Computed values

HISS run on AgFeO2(001) (C2/c), 5.0 Å film (remark: doubtful: the run may have ended in a false, metastable or unconverged electronic or spin state) finished: largest local magnetic moment (spin contribution) = 2.632 μB